formula & symmetry & case & method & remark & result \\
\hline
diamond cubic silicon & Fd3̄m & complex of a substitutional Au dopant and C in an interstitial position (Au_Si–Cᵢ), charge -2, spin 1/2, about Cs symmetry, nucleus: Si with 4 Si at 2.34 to 2.36 Å, 3.23 Å from the atom with the most spin, mean of 2 alike & PBEsol on HSE06 geometries & another electronic state than HSE06's & net spin on the atom (in its Voronoi cell) 0.003 electrons \\
monoclinic hafnium oxide & P2₁/c & Cu substituting for Hf (Cu_Hf), charge -1, spin 1, about C1 symmetry, nucleus: Hf with 7 O at 2.04 to 2.24 Å, 3.08 Å from the atom with the most spin & r2SCAN on HSE06 geometries & the ground state is unsure & net spin on the atom (in its Voronoi cell) -0.004 electrons \\
zinc blende silicon carbide & - & complex of a Si vacancy defect and H in an interstitial position (Vac_Si–Hᵢ), 3C polytype, charge 0, spin 3/2, about C3v symmetry, nucleus: Si with 4 C at 1.85 to 1.90 Å, 1.85 Å from the atom with the most spin, mean of 3 alike & HSE06 & a state with opposed spins is lower; not HSE06's ground state & net spin on the atom (in its Voronoi cell) 0.010 electrons; net s spin on the atom (in its PAW sphere) -0.004 electrons; net p spin on the atom (in its PAW sphere) -0.008 electrons; net d spin on the atom (in its PAW sphere) 0.012 electrons \\
beta-Si3N4 & P63/m & interstitial O, charge -1, spin 1/2, about Cs symmetry, nucleus: Si with 1 O at 1.76 Å and 4 N at 1.77 to 1.92 Å, 1.76 Å from the atom with the most spin & DD-PBE0 on HSE06 geometries & this charge is never the stable one & net spin on the atom (in its Voronoi cell) -0.011 electrons \\